At the HSE06 hybrid DFT level, Mn2FeAl (F-43m) shows a wavenumber of the lowest-lying optical phonon at the Brillouin zone centre (negative if imaginary) of 156.5 cm^-1.
At the HSE06 hybrid DFT level, Zr3Cu3SiGe2 (P-62m) (remark: without LO-TO splitting) shows an ω_max(Γ) of 307 cm^-1.
According to SCAN+rVV10, ZrIrAl (P6_3/mmc) has an average volume per atom of 17.0 A^3/atom.
According to PET-OMat-S+D3(BJ) (machine-learned potential), Bi3S3O2 (I4/mmm) ((001) biaxial strain, ε_∥ = +2.4%, ε_⊥ = 0) has an E_strain of 14.91 meV per atom and a direction-averaged in-plane stress σ_ip (positive for tension) of 4.565 GPa.